Computed values

Crystal & Symmetry & Functional & Result \\
\hline
trigonal Hf2TiRh3 & P-3m1, no. 164 & DFT (r2SCAN) & average volume per atom 16 Å3/atom \\
cubic ZnO2 & - & DFT (r2SCAN) & average Bader volume per Zn atom 8.7 Å^3; average Bader volume per O atom 10.1 Å^3 \\
monoclinic RbCoOs2O8 & C2/m, no. 12 & r2SCAN+U & ΔHf -1.3 eV atom⁻¹ \\
monoclinic RbPbMoO5 & C2/c, no. 15 & DFT (r2SCAN) & perceptual lightness L* 42; a* (CIELAB colour) 23; b* coordinate in CIELAB colour space -2; chroma C* 23 \\
tetragonal Y4HfIr5 & P4/mmm, no. 123 & DFT (r2SCAN) & electronic density of states N(EF) with SO coupling 0.38 per eV per atom; cohesive energy with SOC 6.31 eV atom⁻¹ \\
tetragonal Tl3PbCl5 & P4_1, no. 76 & r2SCAN+rVV10 & K/μ 3.28; P-wave velocity VP 2.38 km/s; S-wave velocity VS 1.11 km/s; average sound velocity 1.25 km/s; Debye temperature 122 K; κL,min 0.27 W m⁻¹ K⁻¹ \\
CsTlCO3 & C2/m & DFT (r2SCAN) & closest C–O contact distance 1.27 Å; closest Tl–O contact distance 2.54 Å; closest Cs–O contact distance 3.01 Å \\
tetragonal CuZn2InSe4 & I-42m, no. 121 & GW (G₀W₀@r2SCAN) & quasiparticle renormalization factor Z at the VBM 0.71; quasiparticle residue at the bottom of the conduction band 0.79 \\
orthorhombic CsBiF4 & Cmcm, no. 63 & DFT (r2SCAN) & average net Bader charge per Cs atom 0.94 e; average net Bader charge per Bi atom 2.25 e; average net Bader charge per F atom -0.80 e \\
argyrodite-type Ag7TaS6 & Pc, no. 7 & DFT (r2SCAN) & average net Bader charge per Ag atom 0.39 e; average net Bader charge per Ta atom 2.03 e; average net Bader charge per S atom -0.80 e \\
monoclinic Cs3HICl & P2_1/m, no. 11 & r2SCAN+rVV10 & average net Bader charge per Cs atom 0.81 e; average net Bader charge per H atom -0.74 e; average net Bader charge per I atom -0.81 e; average net Bader charge per Cl atom -0.86 e \\
tetragonal Y2RuPdC & P4/mmm, no. 123 & DFT (r2SCAN) & yttrium 4d density of states at the Fermi energy per eV per yttrium atom 0.45; ruthenium 4d density of states at the Fermi energy per eV per ruthenium atom 0.70; palladium 4d density of states at the Fermi energy per eV per palladium atom 0.31; carbon 2p density of states at the Fermi energy per eV per carbon atom 0.22 \\